DFT results

monoclinic MgPb4Te2S2Se (space group C2/m); DFT-HSE06 (remark: doubtful: the cell and its end members may not have kept one structure); MgPb4S4Se–MgPb4Te4Se mixing energy (C2/m endmembers as reference): 36.06 meV/atom